## Sr₁₀TiRu₄O₂₀ in I4/mmm, tetragonal
DFT-r2SCAN results
3d orbital population per Ti atom (occupied states): 2.0
occupied Ti 3d band centre relative to E_F: -4.73 eV
4d orbital population per Ru atom (occupied states): 5.9
occupied Ru 4d band centre relative to E_F: -4.04 eV
2p orbital population per O atom (occupied states): 5.1
occupied O 2p band centre relative to E_F: -3.77 eV

## Sr₅In₄Ga in P4/mmm, tetragonal
DFT-r2SCAN results
4p orbital population per Ga atom (occupied states): 2.6
occupied Ga 4p band centre relative to E_F: -1.11 eV

## Rb₂Se₂ in P6̄2m, hexagonal
r2SCAN+rVV10 results
4p orbital population per Rb atom (occupied states): 6.0
occupied Rb 4p band center relative to the valence band maximum: -10.85 eV
4p orbital population per Se atom (occupied states): 4.8
occupied Se 4p band center relative to the valence band maximum: -1.65 eV

## half-Heusler VRuSb in F-43m
DFT-r2SCAN results
5p orbital population per Sb atom (occupied states): 3.5
occupied Sb 5p band center relative to the valence band maximum: -3.60 eV

## SrLa2Co3O9 in P1
r2SCAN+U results
5d orbital population per La atom (occupied states): 1.1
occupied La 5d band center relative to the valence band maximum: -2.83 eV
4f orbital population per La atom (occupied states): 0.2
occupied La 4f band center relative to the valence band maximum: -1.86 eV
3d orbital population per Co atom (occupied states): 6.9
occupied Co 3d band center relative to the valence band maximum: -3.96 eV

## Sc₄PSe₃ in I4/mmm, tetragonal
DFT-r2SCAN results
3d orbital population per Sc atom (occupied states): 1.9
occupied Sc 3d band centre relative to E_F: -3.35 eV
3p orbital population per P atom (occupied states): 4.1
occupied P 3p band centre relative to E_F: -3.65 eV
4p orbital population per Se atom (occupied states): 4.8
occupied Se 4p band centre relative to E_F: -5.17 eV

## Ti₆Sn₂Sb in P6̄2m, hexagonal
DFT-r2SCAN results
3d orbital population per Ti atom (occupied states): 3.0
occupied Ti 3d band centre relative to E_F: -1.39 eV
5s orbital population per Sn atom (occupied states): 1.4
occupied Sn 5s band centre relative to E_F: -8.15 eV
5p orbital population per Sn atom (occupied states): 3.2
occupied Sn 5p band centre relative to E_F: -2.91 eV

## ScZn₁₁ in I4₁/amd, tetragonal
DFT-r2SCAN results
3d orbital population per Sc atom (occupied states): 2.3
occupied Sc 3d band centre relative to E_F: -1.76 eV
3d orbital population per Zn atom (occupied states): 10
occupied Zn 3d band centre relative to E_F: -8.10 eV

## VPt₉Ga₂ in P4/mmm, tetragonal
DFT-r2SCAN results
4p orbital population per Ga atom (occupied states): 2.1
occupied Ga 4p band centre relative to E_F: -5.04 eV

## MnVTe₄ in P2/m, monoclinic
r2SCAN+rVV10 results
3d orbital population per Mn atom (occupied states): 5.5
occupied Mn 3d band centre relative to E_F: -3.24 eV
3d orbital population per V atom (occupied states): 3.8
occupied V 3d band centre relative to E_F: -1.59 eV
5s orbital population per Te atom (occupied states): 1.9
occupied Te 5s band centre relative to E_F: -11.08 eV

## Zr₃Ni₄Sb₄ in I4̄2m, tetragonal
DFT-r2SCAN results
4d orbital population per Zr atom (occupied states): 3.2
occupied Zr 4d band center relative to the valence band maximum: -2.29 eV
3d orbital population per Ni atom (occupied states): 8.9
occupied Ni 3d band center relative to the valence band maximum: -1.88 eV
5s orbital population per Sb atom (occupied states): 1.6
occupied Sb 5s band center relative to the valence band maximum: -9.69 eV

## Y2Au2In3 in C2/m
DFT-r2SCAN results
5p orbital population per In atom (occupied states): 2.4
occupied In 5p band centre relative to E_F: -3.07 eV

## Mg₄PdSb in C2/c, monoclinic
DFT-r2SCAN results
4d orbital population per Pd atom (occupied states): 9.7
occupied Pd 4d band centre relative to E_F: -3.57 eV
5s orbital population per Sb atom (occupied states): 1.9
occupied Sb 5s band centre relative to E_F: -9.85 eV
5p orbital population per Sb atom (occupied states): 4.8
occupied Sb 5p band centre relative to E_F: -3.22 eV

## Ti₅ZnSn₃ in P6₃/mcm, hexagonal
DFT-r2SCAN results
3d orbital population per Ti atom (occupied states): 3.0
occupied Ti 3d band centre relative to E_F: -1.41 eV
3d orbital population per Zn atom (occupied states): 9.9
occupied Zn 3d band centre relative to E_F: -7.40 eV
5s orbital population per Sn atom (occupied states): 1.4
occupied Sn 5s band centre relative to E_F: -7.95 eV

## Pd₅PtIn₆ in Cmmm, orthorhombic
DFT-r2SCAN results
4d orbital population per Pd atom (occupied states): 9.4
occupied Pd 4d band centre relative to E_F: -3.34 eV
5d orbital population per Pt atom (occupied states): 9.1
occupied Pt 5d band centre relative to E_F: -3.51 eV
5s orbital population per In atom (occupied states): 1.0
occupied In 5s band centre relative to E_F: -6.88 eV

## La5PtTe4 in I4/mmm
r2SCAN+rVV10 results
5d orbital population per La atom (occupied states): 2.1
occupied La 5d band centre relative to E_F: -2.82 eV
4f orbital population per La atom (occupied states): 0.2
occupied La 4f band centre relative to E_F: -2.37 eV
5d orbital population per Pt atom (occupied states): 8.9
occupied Pt 5d band centre relative to E_F: -3.52 eV

## C10H8O4N6 in P-1
r2SCAN+rVV10 results
2p orbital population per C atom (occupied states): 2.5
occupied C 2p band center relative to the valence band maximum: -5.64 eV
1s orbital population per H atom (occupied states): 0.7
occupied H 1s band center relative to the valence band maximum: -5.59 eV
2p orbital population per O atom (occupied states): 4.5
occupied O 2p band center relative to the valence band maximum: -4.56 eV

## LaPtSn3 in P21/m
DFT-r2SCAN results
5d orbital population per La atom (occupied states): 2.1
occupied La 5d band centre relative to E_F: -2.75 eV
4f orbital population per La atom (occupied states): 0.2
occupied La 4f band centre relative to E_F: -1.73 eV
5d orbital population per Pt atom (occupied states): 9.0
occupied Pt 5d band centre relative to E_F: -3.78 eV

## Co₃Ni in P6̄m2, hexagonal
DFT-r2SCAN results
3d orbital population per Co atom (occupied states): 7.8
occupied Co 3d band centre relative to E_F: -2.84 eV
3d orbital population per Ni atom (occupied states): 8.8
occupied Ni 3d band centre relative to E_F: -2.48 eV

## TmPtSi in Pnma, orthorhombic
DFT-r2SCAN results
5d orbital population per Tm atom (occupied states): 2.2
occupied Tm 5d band centre relative to E_F: -3.17 eV
5d orbital population per Pt atom (occupied states): 8.9
occupied Pt 5d band centre relative to E_F: -4.16 eV
3p orbital population per Si atom (occupied states): 3.0
occupied Si 3p band centre relative to E_F: -3.55 eV

## Zr₂MnGe₂ in P4/mbm, tetragonal
DFT-r2SCAN results
4p orbital population per Ge atom (occupied states): 3.1
occupied Ge 4p band centre relative to E_F: -3.39 eV

## FrIrO3 in P63/mmc
DFT-r2SCAN results
5d orbital population per Ir atom (occupied states): 6.4
occupied Ir 5d band centre relative to E_F: -4.64 eV
2p orbital population per O atom (occupied states): 4.8
occupied O 2p band centre relative to E_F: -3.90 eV

## LiCaUF₈ in I4̄, tetragonal
r2SCAN+U results
6d orbital population per U atom (occupied states): 1.3
occupied U 6d band center relative to the valence band maximum: -4.65 eV
5f orbital population per U atom (occupied states): 2.2
occupied U 5f band center relative to the valence band maximum: -2.26 eV
2p orbital population per F atom (occupied states): 5.5
occupied F 2p band center relative to the valence band maximum: -3.32 eV

## ZnB₂O₄ in C2/c, monoclinic
DFT-r2SCAN results
3d orbital population per Zn atom (occupied states): 10
occupied Zn 3d band center relative to the valence band maximum: -4.25 eV
2p orbital population per B atom (occupied states): 1.0
occupied B 2p band center relative to the valence band maximum: -5.67 eV
2p orbital population per O atom (occupied states): 5.0
occupied O 2p band center relative to the valence band maximum: -3.61 eV